DFT results

compound & system & functional & remark & thermodynamic charge-state transition energy (+1/0) measured from the valence band top of 4H-SiC [eV] & E_C − E(+1/0) for 4H-SiC [eV] & thermodynamic charge-state transition energy (+1/0) measured from the valence band top of amorphous SiO2 [eV] & CTL (+1/0) depth below the a-SiO2 CBM [eV] & thermodynamic charge-state transition energy (0/-1) measured from the valence band top of 4H-SiC [eV] & E_C − E(0/-1) for 4H-SiC [eV] \\
\hline
near-interface O vacancy in polar-face SiO2/4H-SiC interface model 3 & 3.2 Å into the amorphous SiO2 from interface 1, the Si face (0001) of 4H-SiC against SiO2, site bonded to 2 Si & HSE & one site in one model; one charge is only metastable; this method missed its lab check & -0.75 & 3.88 & 1.87 & 5.61 & 5.67 & -2.53 \\